First-principles data

Crystal & System & Method & Remark & Quadrupole coupling constant C_Q of ¹¹⁵In [MHz] \\
\hline
amorphous InGaZnO4 of low density (4.75 g/cm³) & In atom (bonded to 5 O; 3.66 Å from the defect) at an O vacancy holding one H (charge +1; as H on metal; the missing O was bonded to 2 In and 1 Ga; nearest metals Ga at 1.9 Å, In at 2.1 Å, In at 2.5 Å, Ga at 3.3 Å and In at 3.7 Å) & LAK on r²SCAN geometries & such values missed their lab check, which had only other elements; a learned potential made the glass & 100 \\